## Fe3Co (Cmmm)
MACE-MPA-0 (machine-learned potential) results
atomic volume: 11.7 Å3/atom

## SiGe (Cm), neutral V_Si center (site 2 of 6), 36-atom cell, Ge-rich growth conditions
MACE-MPA-0 (machine-learned potential) results
formation enthalpy: 2.15 eV

## TiNbSi4 (F222), (110) surface, 8.4 Å film
rev-vdW-DF2 results
density of states within about 0.2 eV of the Fermi energy: 0.464 states/eV per atom

## CaCuP (P63/mmc), S substituting for P, 1 in 8
LDA results
density of states within about 0.4 eV of the Fermi energy: 0.309 states/eV per atom

## CoNiSi4 (P4/mmm), neutral Ni vacancy, 24-atom cell, from the pure elements
PET-OMat-S (machine-learned potential) results
formation enthalpy: 2.71 eV

## alpha-germanium(IV) nitride, neutral V_Ge center (site 2 of 2), 28-atom cell, N-rich growth conditions
r2SCAN results
remark: doubtful: it includes the strain energy of another functional's geometry
formation enthalpy: 8.39 eV

## (100) ThRu2Ge2 surface (I4/mmm), d_slab = 8.5 Å
LDA results
electron work function: 4.49 eV

## MgZn2As2P4 (P-42m)
LDA results
heat of formation: 0.05 eV per atom

## manganese aluminum germanide (MnAlGe), thin (100)-oriented layer, t ≈ 10 Å, outermost Mn atoms replaced with Cr
PBE results
⟨d_NN⟩: 2.517 Å
height difference Δz between the highest and lowest atoms: 8.049 Å
nearest-neighbor distance between a substituted site and the rest of the film: 2.489 Å

## Ti12BCSi4 (P-62m)
LAK results
remark: doubtful: it includes the strain energy of another functional's geometry
ΔH_mix relative to Ti6BSi2 (P-62m) and Ti6CSi2 (P-62m): -3.932 meV atom⁻¹

## MgZn2O3 (P3m1)
MACE-MPA-0 (machine-learned potential) results
atomic volume: 12.4 Å3/atom

## (100) LaBiOSe2 surface (P4/nmm), d_slab = 8.2 Å
HSE06@PBE results
computed band gap: 1.52 eV

## In2Ga2Se3Te (P3m1), Sn_Ga center (site 2 of 2), 1 out of 8
LDA results
remark: doubtful: it includes the strain energy of another functional's geometry
substitution energy: 0.94 eV

## Ba2HfZrO6 (P4/mmm), neutral V_Hf center, 40 atoms per supercell
PBEsol results
mean radial displacement of the defect's first coordination shell (positive outward): 0.110 Å
max. displacement of host atoms: 0.167 Å

## hafnium disulphide (HfS2) (P6_3/mmc), atomically thin sheet, 1-layer slab
HSE06 results
computed min. direct gap: 2.179 eV

## CdI2-type magnesium diiodide
PBE+D3(BJ) results
computed min. direct gap: 3.751 eV